According to r2SCAN, ZnC₄H₄Se₄ (C2) has a mean distance between the Se site and its first-shell neighbors of 1.829 Å.

According to r2SCAN, HfSi₂GeSe₈ (Cmm2) (remark: doubtful: the result may have an error that comes from the set-up or the analysis) has a mean distance between the Se site and its first-shell neighbors of 2.599 Å.

According to r2SCAN, MgWSe₄ (P2/c) has a mean distance between the Se site and its first-shell neighbors of 2.552 Å.